Calculated properties

rhombohedral Ag6 Nb2 Ta1 [R$\bar{3}$m, no. 166] | LDA (remark: doubtful: it includes the strain energy of another functional's geometry) | energy of mixing from NbAg2 and TaAg2 in the P6/mmm structure: -0.036 meV/atom